When Bi4Br3Ca4IO8 in Cm ((010) biaxial strain, ε = -1.5%) is calculated with DFT (PBEsol), the mean electron mass is 0.62 electron masses. When Ag2AsInS4 in Ama2 is calculated with mBEEF, the mean electron mass is 0.77 electron masses. When Hf4LaO14Y3 in R-3m ((0001) biaxial strain, ε = -1.5%) is calculated with DFT (PBEsol), the mean electron mass is 0.66 electron masses. When LiO6Ti2Y in R3 is calculated with r2SCAN meta-GGA (remark: doubtful), the mean electron mass is 2.62 electron masses. When N2Si in Pa-3 ((001) biaxial strain, ε = +2.4%) is calculated with optB86b-vdW, the mean electron mass is 0.63 electron masses. When InSbSe3 in P3m1 is calculated with r2SCAN+SOC (remark: doubtful), the mean electron mass is 0.19 electron masses. When AlHO5Se in C2/c is calculated with HSE06 hybrid DFT, the mean electron mass is 0.51 electron masses. We ran WC on AgCdPS4 in I-4 and found that its mean electron mass is 0.27 electron masses. We ran DFT-LDA on Rn in P6_3/mmc and found that its mean electron mass is 0.25 electron masses. We ran r2SCAN+D3(BJ) on Sc4Se3Te3 in R-3m and found that its mean electron mass is 0.60 electron masses. We ran HSE06 hybrid DFT on Cl4F2K2S in I4/mmm and found that its mean electron mass is 0.82 electron masses. We ran r2SCAN meta-GGA on O4Sn2Ti in P4_2/mbc (under biaxial strain of +4.5% in the (001) plane, other dimensions fixed) and found that its mean electron mass is 1.17 electron masses. We ran DFT (PBEsol) on CsNa2AsSe4 in I-42m and found that its mean electron mass is 0.70 electron masses. We ran r2SCAN+D3(BJ) on C28H12F4N4O2S2 in P-1 (at 4 GPa) (remark: doubtful: two programs disagree under rVV10) and found that its mean electron mass is 1.23 electron masses. We ran rev-vdW-DF2 on Bi4STe5 in Cm and found that its mean electron mass is 0.14 electron masses. We ran DFT-LDA on AuCClSe in Cmcm (under biaxial strain of -1.5% in the (010) plane, other dimensions fixed) and found that its mean electron mass is 0.94 electron masses.